First-principles data

Task: estimate the EAM (force field) result for α-Zr (space group P6$_{3}$/mmc, No. 194).
Answer: bulk elastic modulus 97 GPa
As measured, Zr (P63/mmc) has a bulk modulus of 94.7 GPa (300 K, isothermal).

Q: What does r2SCAN give for VNbCN (space group P3m1, No. 156)?
A: The room-temperature resistivity is 29.1 micro-ohm cm.